Within r2SCAN, Rb2 Se5 (C2/m) is found to have a formation enthalpy of -0.70 eV/atom.

Within optB88-vdW, Au3 Lu2 Y1 (P4/mmm) is found to have a mean atomic volume of 21.9 Å³ per atom.

GeH3Cl (Cmc21) was studied in MS0 (remark: doubtful), where its hole effective mass mh* harmonically averaged over directions equals 1.706 m_0.

Within HSEsol, Ca2 Cr2 Cu2 S5 Te1 (Pm) is found to have a largest local spin magnetic moment μ_spin of 3.067 μB.

HfSnO4 (P-4m2) (at 3 GPa) was studied in PBEsol+SOC, where its computed VBM–CBM gap equals 2.00 eV.

Within r²SCAN+D3(BJ), C6H5BrN2 (P-1) (remark: doubtful) is found to have an effective mass of electrons of 6.61 m_0.

Within r2SCAN, Pt1 Si1 Ti1 (P6̄2m) is found to have a formation enthalpy of -1.03 eV/atom.

Br22 C10 (P1̄) was studied in PBEsol+D3, where its density of states within about 0.4 eV of the Fermi energy equals 0.160 states/eV per atom.

Within r²SCANh, As2 Ga1 In3 Sb2 (Amm2) (+2% biaxial strain in the (010) plane, other dimensions held) is found to have a computed smallest valence-to-conduction band gap at the same k-point of 0.245 eV.

Within LDA, Ir4AgCu (Amm2) (-2.4% uniaxial strain along [010]) is found to have a density of states within about 0.2 eV of the Fermi energy of 1.184 states/eV per atom.

Within LDA, B2 PdAl (Pm-3m) (+0.8% biaxial strain in the (001) plane) (remark: doubtful: the k-mesh, or the interpolation on it, may be too coarse) is found to have a strain-induced change in total energy of 0.296 meV/atom and an average in-plane stress (tensile positive) of 0.685 GPa.

Within PBEsol, Al1 Ba1 Bi1 S4 (C2/m) (remark: doubtful) is found to have an effective mass of electrons of 0.37 m_0.